First-principles data

formula & space group & case & functional & remark & result \\
\hline
triclinic Cu$_{2}$CdTiSeS$_{3}$ & P1, #1 & - & r2SCAN & - & hole effective mass (harmonic mean over directions) 0.998 m_e \\
monoclinic Y$_{2}$Si$_{2}$Se$_{7}$ & C2/m, #12 & - & LDA & doubtful: the gap is so narrow that the bands may be inverted & hole effective mass (harmonic mean over directions) 0.378 m_e \\
triclinic C$_{4}$H$_{5}$IN$_{2}$O & P$\bar{1}$, #2 & -4.5% biaxial strain in the (010) plane & N12 & - & hole effective mass (harmonic mean over directions) 2.877 m_e \\
orthorhombic Cs$_{2}$ZnSi & Cmcm, #63 & -2% biaxial strain in the (001) plane & PBEsol+D3(BJ) & - & hole effective mass (harmonic mean over directions) 0.486 m_e \\
monoclinic K$_{2}$Cu$_{3}$Br$_{5}$ & C2/m, #12 & - & r2SCAN & doubtful & hole effective mass (harmonic mean over directions) 2.092 m_e \\
rhombohedral Ba$_{3}$La$_{4}$O$_{9}$ & R3, #146 & - & r2SCAN & - & hole effective mass (harmonic mean over directions) 2.306 m_e \\
BaSrZr2O6 & I-42m & - & r2SCAN & doubtful & hole effective mass (harmonic mean over directions) 2.441 m_e \\
β-Li$_{3}$TaO$_{4}$ & - & -3% uniaxial strain along [100] & r2SCAN & doubtful & hole effective mass (harmonic mean over directions) 1.881 m_e \\
tetragonal Al$_{2}$SSe$_{2}$ & I4$_{1}$md, #109 & at 1 GPa & r2SCAN & - & hole effective mass (harmonic mean over directions) 0.526 m_e \\
tetragonal BaCuPTe$_{4}$ & I$\bar{4}$, #82 & - & TASK & - & hole effective mass (harmonic mean over directions) 0.436 m_e \\
orthorhombic HgMgSe$_{2}$ & Cmc2$_{1}$, #36 & - & r2SCAN & - & hole effective mass (harmonic mean over directions) 0.600 m_e \\
Pb3Cd2S5 & I4/mmm & - & LDA & - & hole effective mass (harmonic mean over directions) 0.239 m_e \\
tetragonal CSe$_{2}$ & P4$_{2}$/mnm, #136 & - & rVV10 & doubtful & hole effective mass (harmonic mean over directions) 0.945 m_e \\
Tl2PbBr4 & C2/m & -3.6% uniaxial strain along [100], other dimensions held & PBEsol & - & hole effective mass (harmonic mean over directions) 0.337 m_e; energy relative to the unstrained structure 2.075 meV/atom; applied uniaxial stress (σ > 0 for tension) -0.440 GPa \\
orthorhombic SeO$_{2}$ & P2$_{1}$2$_{1}$2$_{1}$, #19 & +1.2% shear strain between [100] and [001] & rev-vdW-DF2 & - & hole effective mass (harmonic mean over directions) 3.997 m_e; energy relative to the unstrained structure 0.120 meV/atom; shear stress σ$_{s}$ 0.206 GPa \\
trigonal YAl$_{6}$BN$_{8}$ & P3m1, #156 & - & rev-vdW-DF2 & - & hole effective mass (harmonic mean over directions) 1.197 m_e \\
C8H16N2O8S2 & P-1 & -1% uniaxial strain along [001] & HISS & doubtful & hole effective mass (harmonic mean over directions) 8.258 m_e \\
triclinic P$_{4}$SeO$_{7}$ & P$\bar{1}$, #2 & at 6 GPa & r2SCAN+D3(BJ) & doubtful & hole effective mass (harmonic mean over directions) 2.697 m_e \\
Sc3InN4 & C2/c & -1.5% biaxial strain in the (001) plane & r2SCAN & - & hole effective mass (harmonic mean over directions) 0.618 m_e; energy relative to the unstrained structure 8.451 meV/atom; direction-averaged in-plane stress σ$_{ip}$ (positive for tension) -7.473 GPa \\
double perovskite LiLa$_{2}$TaO$_{6}$ & - & - & PBEsol & doubtful & hole effective mass (harmonic mean over directions) 1.470 m_e \\
trigonal AlSiO$_{3}$ & P$\bar{3}$1m, #162 & +1.5% biaxial strain in the (0001) plane, other dimensions held & r2SCAN & - & hole effective mass (harmonic mean over directions) 0.851 m_e; energy relative to the unstrained structure 6.712 meV/atom; direction-averaged in-plane stress σ$_{ip}$ (positive for tension) 6.886 GPa \\
orthorhombic C$_{2}$H$_{6}$Cl$_{5}$TaTe & Cmc2$_{1}$, #36 & at 1 GPa & rVV10 & - & hole effective mass (harmonic mean over directions) 1.368 m_e \\
tetragonal Cs$_{2}$CuAuCl$_{2}$Br$_{4}$ & I4/mmm, #139 & -3% uniaxial strain along [100], other dimensions held & r2SCAN & doubtful & hole effective mass (harmonic mean over directions) 0.288 m_e \\
triclinic C$_{20}$H$_{16}$ & P$\bar{1}$, #2 & - & HLE16 & doubtful & hole effective mass (harmonic mean over directions) 4.793 m_e \\
monoclinic AgH$_{4}$C$_{2}$N$_{3}$Te$_{2}$ & P2$_{1}$/c, #14 & - & LDA & - & hole effective mass (harmonic mean over directions) 1.161 m_e \\
KAg3ZrSe2S2 & Cmm2 & - & r2SCAN & - & hole effective mass (harmonic mean over directions) 0.914 m_e \\
orthorhombic NaC$_{2}$N$_{3}$ & Pnma, #62 & - & PBEsol & doubtful & hole effective mass (harmonic mean over directions) 4.468 m_e \\
n-butane (C$_{4}$H$_{10}$) & - & -3.6% biaxial strain in the (001) plane & r2SCAN+D3(BJ) & doubtful & hole effective mass (harmonic mean over directions) 2.918 m_e \\
tetragonal CdPb$_{4}$S$_{5}$ & I4/mmm, #139 & -1% uniaxial strain along [100] & r2SCAN & - & hole effective mass (harmonic mean over directions) 0.251 m_e; energy relative to the unstrained structure 0.560 meV/atom; applied uniaxial stress (σ > 0 for tension) -0.633 GPa \\
hexagonal Al$_{2}$AgAuO$_{4}$ & P$\bar{6}$m2, #187 & - & PBEsol & - & hole effective mass (harmonic mean over directions) 0.434 m_e; G$_{VRH}$ 68.26 GPa; VRH-averaged elastic modulus E 182.0 GPa; elastic constant C$_{11}$ 309.6 GPa; elastic constant C$_{12}$ 93.00 GPa \\
ZnCu2SiTe3S & Pc & - & PBEsol & - & hole effective mass (harmonic mean over directions) 0.251 m_e; median photon energy of the optical transitions 3.639 eV \\
YNbSe4 & I41/a & - & r2SCAN & - & hole effective mass (harmonic mean over directions) 0.838 m_e \\